Computed values

1. B20 MnSi (P2_13, no. 198): DFT-PBEsol energy of formation -0.58 eV per atom [measured: formation enthalpy = -60.7 kJ/mol (298 K)]